DFT results

Q: What does HSE06 give for BaInAlO4 (I4mm)?
A: The computed Eg is 2.6 eV.

Task: estimate the r2SCANh result for Na₂LiRhH₆ (P-3m1).
Answer: computed Eg 4.0 eV

Task: estimate the r2SCAN+SOC result for Ta₂Re₄Mo (C2/m).
Answer: computed Eg 0.0 eV

Q: What does r2SCAN+rVV10 give for H₂Ca₂O₃ (P-3m1)?
A: The computed Eg is 4.5 eV.